DFT results

Ga impurity at the coincidence-matched Cu(111)/Ta(110) (bcc) heterointerface, 1 solute per 0.78 nm², 14:10 surface unit cell match, twist angle 10.2°, Ta strain 3.1% and -2.7% by PBEsol (remark: the same calculation in r2SCAN missed its lab check; an idealized interface, with no sites tried inside the Ta; the conductor would break within itself first) -> Rice-Wang change in the work of separation per solute atom (negative if embrittling) (solute on the Cu fracture surface) -0.31 eV
Pd in the fcc-Cu Σ9(111)/(-1-15)[1-10] asymmetric tilt GB, A = 1.00 nm² per solute by RPBE (remark: only its sign in r2SCAN was checked against measurements) -> Rice-Wang change in the work of separation per solute atom (negative if embrittling) (solute at its most stable site on either fracture surface) 0.02 eV
Al occupying Si sites at the coincidence-lattice interface of tetragonal WSi2(110) against N-terminated TiN(111), areal solute density 1/0.71 nm⁻², commensurate 4:9 surface cells, θ = 0.2°, ε(TiN) = 1.2%, 0.4% by r²SCAN (remark: this method missed its lab check; an idealized interface, with no sites tried inside the TiN; may not be fully relaxed; the fracture surfaces are metastable) -> Rice-Wang change in the work of separation per solute atom (negative if embrittling) (solute on the TiN fracture surface) 0.03 eV, change in the work of separation per area (solute on the TiN fracture surface) 0.01 J/m²
interstitial nitrogen at the (112)/[1-10] symmetric tilt boundary in θ-phase CuAl2, A = 0.83 nm² per solute by RPBE (remark: not checked against measurements; it's nearly two separate defects in one place; on the faces it's nearly two separate defects; the fracture surfaces are metastable; may depend strongly on the coverage) -> Rice-Wang change in the work of separation per solute atom (negative if embrittling) (solute at its most stable site on either fracture surface) 0.01 eV
Zn substituting for Rh at the Σ3 (112)[1-10] symmetric tilt grain boundary in RhAl with the CsCl structure, A = 0.87 nm² per solute by RPBE (remark: not checked against measurements) -> Rice-Wang change in the work of separation per solute atom (negative if embrittling) (solute at its most stable site on either fracture surface) -1.13 eV
Cu substituting for Al at the Σ5 (210)[001] symmetric tilt grain boundary in CsCl-type NiAl, one solute atom per 0.73 nm² by r²SCAN (remark: not checked against measurements; the host has moments that may be an artifact) -> Rice-Wang change in the work of separation per solute atom (negative if embrittling) (solute at its most stable site on either fracture surface) -0.19 eV, change in the work of separation per area (solute at its most stable site on either fracture surface) -0.04 J/m², free-surface segregation energy from a substitutional site in bulk NiAl (negative if bound) (solute at its most stable site on either fracture surface) -0.32 eV
Al substituting for Si at the coincidence interface of Si-terminated NiSi2(111) with Si-terminated 3C-SiC(111), one solute atom per 1.13 nm², matched at 9:13 surface cells, rotated by 13.9°, SiC strained by 2.9% and 2.9% by r²SCAN (remark: this method missed its lab check; an idealized interface, with no sites tried inside the SiC; the conductor would break within itself first) -> Rice-Wang change in the work of separation per solute atom (negative if embrittling) (solute on the NiSi2 fracture surface) -0.14 eV, change in the work of separation per area (solute on the NiSi2 fracture surface) -0.02 J/m²
Li at the coincidence interface of Cu(111) with Ru(0001), one solute atom per 0.72 nm², matched at 13:12 surface cells, rotated by 16.1°, Ru strained by -2.7% and -2.7% by PBEsol (remark: the same calculation in r2SCAN missed its lab check; an idealized interface, with no sites tried inside the Ru; the conductor would break within itself first) -> Rice-Wang change in the work of separation per solute atom (negative if embrittling) (solute on the Ru fracture surface) -0.92 eV
Co substituting for Ti at the (101) twin boundary in C54 TiSi2, one solute atom per 0.80 nm², with a the shortest axis and c the longest by PBEsol (remark: not checked against measurements) -> Rice-Wang change in the work of separation per solute atom (negative if embrittling) (solute at its most stable site on either fracture surface) -1.47 eV
Zr at the Rh(111)/TiN(111) coincidence interface with N-terminated TiN, areal solute density 1/1.00 nm⁻², commensurate 16:13 surface cells, θ = 13.9°, ε(TiN) = -0.4%, -0.4% by r²SCAN (remark: this method missed its lab check; an idealized interface, with no sites tried inside the TiN; the host has moments that may be an artifact) -> Rice-Wang change in the work of separation per solute atom (negative if embrittling) (solute on the TiN fracture surface) -0.07 eV, change in the work of separation per area (solute on the TiN fracture surface) -0.01 J/m²
interfacial B at coincident Ru(0001)/w-AlN(000-1) (N-terminated), areal solute density 1/0.76 nm⁻², commensurate 4:3 surface cells, θ = 30°, ε(AlN) = 0.5%, 0.5% by r²SCAN (remark: this method missed its lab check; an idealized interface, with no sites tried inside the AlN) -> Rice-Wang change in the work of separation per solute atom (negative if embrittling) (solute on the Ru fracture surface) -0.35 eV, change in the work of separation per area (solute on the Ru fracture surface) -0.07 J/m²
Sn substitution for W at the (112)[1-10] symmetric tilt GB in C11b-type WSi2, A = 0.82 nm² per solute by RPBE (remark: not checked against measurements) -> Rice-Wang change in the work of separation per solute atom (negative if embrittling) (solute at its most stable site on either fracture surface) -3.11 eV
Mn at the coincidence interface of Ru(0001) with two sheets of graphene, one solute atom per 0.82 nm², matched at 13:16 surface cells, rotated by 13.9°, graphene strained by -1% and -1% by r2SCAN+rVV10 (remark: the same calculation in r2SCAN missed its lab check; an idealized interface, with no sites tried inside the graphene) -> Rice-Wang change in the work of separation per solute atom (negative if embrittling) (solute on the graphene fracture surface) 3.76 eV, change in the work of separation per area (solute on the graphene fracture surface) 0.74 J/m²
Hf at the Σ11 (113)[1-10] symmetric tilt grain boundary in fcc Ir, one solute atom per 0.86 nm² by r²SCAN (remark: only its sign was checked against measurements) -> Rice-Wang change in the work of separation per solute atom (negative if embrittling) (solute left where the cleavage finds it) 0.05 eV, change in the work of separation per area (solute left where the cleavage finds it) 0.01 J/m²
sulfur at the Σ5 (210)[001] symmetric tilt grain boundary in bcc tungsten, A = 0.90 nm² per solute by RPBE (remark: only its sign in r2SCAN was checked against measurements) -> Rice-Wang change in the work of separation per solute atom (negative if embrittling) (solute left where the cleavage finds it) -2.37 eV
substitutional Co on the Cu site at the coincidence-site interface of Al-terminated θ-CuAl2(001) and O-terminated α-quartz SiO2(0001), areal solute density 1/1.08 nm⁻², commensurate 3:5 surface cells, θ = 15°, ε(SiO2) = 3.5%, -0.4% by PBEsol (remark: the same calculation in r2SCAN missed its lab check; an idealized interface, with no sites tried inside the SiO2; the partner has distorted; the conductor would break within itself first; the fracture surfaces are metastable; the bare oxygen-rich face may have a lower form) -> Rice-Wang change in the work of separation per solute atom (negative if embrittling) (solute on the CuAl2 fracture surface) 0.22 eV
Mo(110)/BCC Ta(110) coincidence interface doped with Ru, 1 solute per 0.63 nm², 9:8 surface unit cell match, twist angle 19.5°, Ta strain 1.1% and 1.1% by r²SCAN (remark: this method missed its lab check; an idealized interface, with no sites tried inside the Ta; an atom of the conductor has entered the other material) -> Rice-Wang change in the work of separation per solute atom (negative if embrittling) (solute on the Ta fracture surface) -0.70 eV, change in the work of separation per area (solute on the Ta fracture surface) -0.18 J/m²
Zr substituting for Hf at the (100) twin boundary in monoclinic HfO2, charge number 0, interfacial solute concentration of one atom per 1.10 nm^2 by DD-PBE0 (remark: not checked against measurements) -> Rice-Wang change in the work of separation per solute atom (negative if embrittling) (solute at its most stable site on either fracture surface) -0.16 eV
Pd at the Mo/SiO2 coincidence phase boundary, (110) plane of Mo against the O-terminated (0001) plane of α-quartz SiO2, areal solute density 1/1.19 nm⁻², commensurate 17:6 surface cells, θ = 4.7°, ε(SiO2) = -0.9%, -4.3% by RPBE (remark: the same calculation in r2SCAN missed its lab check; an idealized interface, with no sites tried inside the SiO2; the partner has distorted; the conductor would break within itself first; the fracture surfaces are metastable; the bare oxygen-rich face may have a lower form) -> Rice-Wang change in the work of separation per solute atom (negative if embrittling) (solute on the Mo fracture surface) -1.18 eV
Ti substituting for Sc at the coincidence interface of Al3Sc(111) with N-terminated TiN(111), one solute atom per 0.87 nm², matched at 1:4 surface cells, rotated by 0°, TiN strained by -3.4% and -3.4% by r²SCAN (remark: this method missed its lab check; an idealized interface, with no sites tried inside the TiN; the conductor would break within itself first) -> Rice-Wang change in the work of separation per solute atom (negative if embrittling) (solute on the Al3Sc fracture surface) -0.23 eV, change in the work of separation per area (solute on the Al3Sc fracture surface) -0.04 J/m²
nickel substituted for silicon at the coherent interface between C54-phase TiSi2(001) and oxygen-terminated alpha-quartz SiO2(0001), 1 solute per 0.59 nm², 1:1 surface-cell coincidence, twist 0.1°, SiO2 strain -2.9% and -3.4%, axes set so that a < b < c by RPBE (remark: the same calculation in r2SCAN missed its lab check; an idealized interface, with no sites tried inside the SiO2; the conductor would break within itself first; the fracture surfaces are metastable; the bare oxygen-rich face may have a lower form) -> Rice-Wang change in the work of separation per solute atom (negative if embrittling) (solute on the TiSi2 fracture surface) -0.03 eV
W at the Mo(110)/bilayer graphene coincidence interface, one solute atom per 1.12 nm², matched at 16:22 surface cells, rotated by 6.2°, graphene strained by -0.1% and -2.6% by RPBE+D4 (remark: the same calculation in r2SCAN missed its lab check; an idealized interface, with no sites tried inside the graphene; its dispersion energy is unsure; its electronic state is unsure) -> Rice-Wang change in the work of separation per solute atom (negative if embrittling) (solute on the graphene fracture surface) 8.03 eV
Cu at the Σ19 (331)[1-10] symmetric tilt grain boundary in fcc Al, one solute atom per 0.87 nm² by PBEsol (remark: only its sign in r2SCAN was checked against measurements) -> Rice-Wang change in the work of separation per solute atom (negative if embrittling) (solute left where the cleavage finds it) 0.57 eV
F at the coincidence interface of Cu(111) with N-terminated WC-type TaN(0001), one solute atom per 0.66 nm², matched at 4:3 surface cells, rotated by 30°, TaN strained by -0.6% and -0.6% by PBEsol (remark: the same calculation in r2SCAN missed its lab check; an idealized interface, with no sites tried inside the TaN; the fracture surfaces are metastable) -> Rice-Wang change in the work of separation per solute atom (negative if embrittling) (solute on the Cu fracture surface) -1.86 eV